{"compound": "Mg3Au", "space_group": "P63/mmc", "method": "PBEsol", "near-Fermi-level density of states (DOS, window half-width ≈ 0.2 eV) [states/eV per atom]": 0.309}
{"compound": "L12 ZrIr3", "space_group": "Pm-3m", "method": "PBEsol", "near-Fermi-level density of states (DOS, window half-width ≈ 0.2 eV) [states/eV per atom]": 0.711, "average band velocity magnitude at E_F [10⁵ m/s]": 5.003}
{"compound": "(100) ordered Zr0.5Ti0.5Si surface", "space_group": "Pmn21", "system": "3.7 Å thick film", "method": "PBEsol", "near-Fermi-level density of states (DOS, window half-width ≈ 0.2 eV) [states/eV per atom]": 0.736}
{"compound": "WMo2Ni2", "space_group": "C2/m", "system": "(100) surface, 11.9 Å film", "method": "PBE", "near-Fermi-level density of states (DOS, window half-width ≈ 0.2 eV) [states/eV per atom]": 0.904}
{"compound": "delta-Ni2Al3", "method": "PBE", "near-Fermi-level density of states (DOS, window half-width ≈ 0.2 eV) [states/eV per atom]": 0.273}
{"compound": "titanium oxybromide (TiOBr)", "space_group": "Pmmn", "system": "free-standing 2D crystal, layer count 2", "method": "r²SCAN", "near-Fermi-level density of states (DOS, window half-width ≈ 0.2 eV) [states/eV per atom]": 0.519}
{"compound": "Ti4CN", "space_group": "I-4m2", "method": "PBEsol", "near-Fermi-level density of states (DOS, window half-width ≈ 0.2 eV) [states/eV per atom]": 0.523}
{"compound": "Pt2GeSi", "space_group": "Pmma", "system": "(100) surface, 9.9 Å film", "method": "r²SCAN", "near-Fermi-level density of states (DOS, window half-width ≈ 0.2 eV) [states/eV per atom]": 0.140}